tetragonal lithium aluminum diselenide [P-4m2]
functional: r2SCAN+D3(BJ)
cell volume per atom: 23 Å3/atom